Calculated properties

crystal, space group, case, functional, remark, result, observed
AlWN2, P3m1, -, r2SCAN+D3(BJ), -, ΔH_f -0.86 eV per atom, -
Ni2LiNa3K2O4, C222, -, HISS, -, maximum local spin moment 0.918 μB; alloy formation enthalpy from the I4/mmm parent compounds KNa2NiO2 and KLi2NiO2 12.42 meV/atom, -
RuWNbTi, Pmmm, "neutral Ru monovacancy, 32-atom cell, μ_i = μ_i(pure element)", DFT (r2SCAN), -, defect formation energy 3.56 eV, -
AgPt2Sc4 (0001), R-3m, 14.8-Å-thick slab, EV93, -, DOS near E_F (about ±0.2 eV) 0.817 states/eV per atom, -
Pd7BiTe2, I4/mmm, "(100) surface, 8.7 Å film", DFT-PBEsol, -, DOS near E_F (about ±0.2 eV) 0.483 states/eV per atom, -
Pb2GeBr6, P-31m, "sheet, 4 layers", hybrid DFT (HSE06), -, calculated band-gap energy 3.03 eV, -
RhSbS3, -, "Ni substituting for Rh in a sheet, 1 in 8", DFT (LDA), "doubtful: the moment doesn't fit the electron count, so bands are partly filled on this k-mesh", total magnetic moment per cell 1.5 μB; maximum local spin moment 0.930 μB, -
NbTi4HfN6, P4mm, -, DFT (r2SCAN), -, a-axis length 3.063 angstrom; cell length c 12.97 angstrom, -
HfO2 (hafnium(IV) oxide), P42/nmc, "(101) face, 8.8-Å-thick slab", DFT (r2SCAN), -, electron affinity χ 2.24 eV, HfO2 (phase not stated): electron affinity 2.5 eV
Al6GaP3As4, Imm2, "neutral Al monovacancy (site 1 of 6), 28-atom cell, μ_i = μ_i(pure element)", hybrid DFT (HSE06), doubtful: it includes the strain energy of another functional's geometry, defect formation energy 4.81 eV, -
Ni8PtCoMn2, P2/m, -, DFT-PBEsol, -, ΔH_f -0.04 eV per atom, -
Ti2C (dititanium carbide), I41/amd, -, vdW-DF3-opt1, -, DOS near E_F (about ±0.4 eV) 0.543 states/eV per atom, -
GaIn7P3As5, P1, "neutral antisite As on the In sublattice (site 6 of 7), 32-atom cell, μ_i = μ_i(pure element)", DFT (r2SCAN), -, defect formation energy 2.20 eV, -
Pt6RhCo2Sc3, C2/m, -, DFT-PBEsol, -, bulk modulus 203 GPa, -
Sc2SiO5 (scandium monosilicate), I41/amd, "neutral O monovacancy (4-fold site), supercell of 32 atoms", hybrid DFT (HSE06), -, calculated largest gap near E_F 3.996 eV; calculated energy gap between occupied and unoccupied states 0.000 eV, -
Zn3Ru, -, "film, in (100) orientation,, thickness of about 7 Å, with substitution of the outermost Zn by Ag", DFT-PBEsol, -, mean NN distance 2.582 angstrom; vertical height h between the lowest and highest atoms 6.098 angstrom; nearest-neighbour distance from a substitution site to the rest of the slab 2.625 angstrom, -
Zn3Pd2Sc, P6/mmm, -, DFT (r2SCAN), -, a-axis length 5.077 angstrom; cell length c 4.298 angstrom, -
ZnHgCd2Te4, Amm2, "vanadium-on-Zn substitution, sublattice concentration 1/4", DFT-PBEsol, "doubtful: the moment doesn't fit the electron count, so bands are partly filled on this k-mesh", total magnetic moment per cell 2.75 μB; maximum local spin moment 2.392 μB, -
HgBeS2, Pmn21, -, DFT-PBEsol, -, cell volume per atom 18.9 Å^3/atom, -
YLiI4, P2/m, -, r2SCAN+D3(BJ), -, ΔH_f -1.80 eV per atom, -
ThRaN2, P63/mmc, "neutral N monovacancy, 32-atom cell, μ_i = μ_i(pure element)", hybrid DFT (HSE06), doubtful: it includes the strain energy of another functional's geometry, defect formation energy 2.76 eV, -
AgBiF4, P4/mmm, "(101) surface, 13.0 Å film", vdW-DF3-opt2, doubtful: it includes the strain energy of another functional's geometry, γ_surf 0.40 J/m^2, -
AlIn2Zr3, P4/mmm, "neutral antisite Al on the Zr sublattice (next to 8 In and 4 Zr), 24-atom cell, μ_i = μ_i(pure element)", r2SCAN+SOC, -, defect formation energy 0.70 eV, -
Cu2MnMgS4, I-42m, -, DFT-PBEsol, -, ΔH_f -0.62 eV per atom, -
Cu3Au-type Pt3Ti, -, "Mo-on-Pt substitution, sublattice concentration 1/24", AM05, doubtful: it includes the strain energy of another functional's geometry, substitution energy E_sub 0.77 eV, -
Zn4Cu7Ni, P-1, "Pt-on-Cu substitution (next to 7 Cu, 2 Ni and 3 Zn), sublattice concentration 1/14", r2SCAN+rVV10, -, DOS near E_F (about ±0.4 eV) 0.348 states/eV per atom, -
Zn4Pd5Ta, P4/mmm, -, DFT-PBEsol, -, DOS near E_F (about ±0.4 eV) 0.330 states/eV per atom, -
clinohedrite (CaH2ZnSiO5), -, "N-on-O substitution (site 5 of 5), sublattice concentration 1/20", PBE0, -, calculated energy gap between occupied and unoccupied states 3.446 eV; total magnetic moment per cell 1 μB; maximum local spin moment 0.597 μB, -
In5P2AsSb2, I-4m2, "Pb-on-In substitution (next to 2 P and 2 Sb), sublattice concentration 1/25", hybrid DFT (HSE06), doubtful, substitution energy E_sub 1.42 eV, -
AgIr3La2Sb4, P-4m2, "In-on-Ir substitution (4-fold site), sublattice concentration 1/12", hybrid DFT (HSE06), doubtful: it includes the strain energy of another functional's geometry, substitution energy E_sub 0.17 eV, -
TlLi2AsS4, I-42m, -, hybrid DFT (HSE06), -, average electron effective mass 0.79 m₀, -
CoRuSc6, I4/mmm, "neutral Sc monovacancy (4-fold site), 32-atom cell, μ_i = μ_i(pure element)", MACE-MPA-0 (machine-learned potential), -, defect formation energy 2.48 eV, -